When the reaction O-H* + ZrCl4 → O-ZrCl3* + HCl at a full inhibitor layer of (dimethylamino)trimethylsilane (bound by SiMe3(NMe2) + H* → SiC3H9* + C2H7N; 2.8 per nm²), less one molecule per cell, on a-SiO2 with an OH site density of 4.1 sites/nm² (surface cell area 1.45 nm², p = 10 Pa) is calculated with transition-state theory on optB88-vdW//r²SCAN+rVV10 (remark: not checked against measurements; one patch of a glass that a learned potential made; the slab has a lower form; with estimated vibrations), the log10 of the net rate per site in s⁻¹, ignoring competing reactions (150 °C) is 4.0, the log10 of the net rate per site in s⁻¹, ignoring competing reactions (250 °C) is 3.5 and the log10 of the net rate per site in s⁻¹, ignoring competing reactions (350 °C) is 3.0.